Computed values

We ran r2SCAN meta-GGA on Cd-substituted InAlP2 (P-4m2, 6.25% of In atoms replaced, dopant density 6.8×10²⁰ cm⁻³) (ordered alloy, neutral dopants in a periodic supercell, undoped r2SCAN lattice parameters, without SOC) (remark: not checked against measurements) and found that its number of free holes per dopant is 1. When vanadium-doped 2H-WS2 (P63/mmc) at a doping level of 5.7×10²⁰ atoms/cm³ (3.12% W-site substitution) (non-SOC calculation, bulk layered phase, ordered array of charge-neutral dopants, undoped lattice constants from r2SCAN+rVV10) is calculated with HSE06 on r2SCAN+rVV10 geometries (remark: not checked against measurements), the number of free holes per dopant is 1 and the theoretical band gap of the undoped host is 1.576 eV. We ran HSE06 on r2SCAN geometries on BAs (F-43m) with Zn on 1.56% of the B sites (5.7×10²⁰ cm⁻³) (periodic array of neutral dopants, at the undoped r2SCAN lattice, no spin-orbit coupling) (remark: not checked against measurements) and found that its number of free holes per dopant is 1 and its theoretical band gap of the undoped host is 1.826 eV. When phosphorus-doped 2H-MoS2 (P63/mmc) at a doping level of 5.8×10²⁰ atoms/cm³ (1.56% S-site substitution) (non-SOC calculation, bulk layered phase, ordered array of charge-neutral dopants, undoped lattice constants from r2SCAN+rVV10) is calculated with LAK on r2SCAN+rVV10 geometries (remark: not checked against measurements), the number of free holes per dopant is 1.